Computed values

ZrHf2Y [Pmm2]
functional: DFT (r2SCAN)
cell volume per atom: 24.6 Å^3/atom